First-principles data

compound	symmetry	system	method	remark	result
OsSi	Pm-3m	isolated 0.44 nm thick (100) slab, 3-layer slab, Si-terminated on both sides	RPBE on rescaled r2SCAN geometries	not checked against measurements	excess energy with respect to bulk at 0 K with diamond-cubic silicon as the reference for surplus atoms 0.584 eV per atom; nominal-area surface energy γ (0 K, excess atoms at the chemical potential of bulk Si in the diamond structure) 1.59 J m⁻²
OsAl	Pm-3m	freestanding NW (wire axis ∥ [110], D = 0.8 nm), 16 atoms/cell, cell formula Al8Os8	r2SCAN	not checked against measurements; partly reconstructed from the ideal cut; magnetic here, unlike the bulk, perhaps spuriously	energy per atom relative to the bulk crystal at 0 K 1.200 eV per atom; excess energy per unit nominal surface area at 0 K 2.87 J m⁻²